First-principles data

When Ba₃HfTi₂O₉ in Amm2, #38 (+2.4% uniaxial strain parallel to [001]) is calculated with DFT-PBEsol, the energy difference ΔE with respect to the unstrained lattice is 4.181 meV atom⁻¹ and the σ (uniaxial, tension positive) is 4.345 GPa. When ordered Sc₀.₇₅Al₀.₂₅N in Cmmm, #65 is calculated with DFT (LDA) (remark: doubtful: the gap is so narrow that the bands may be crossed or inverted), the calculated smallest direct gap is 0.140 eV.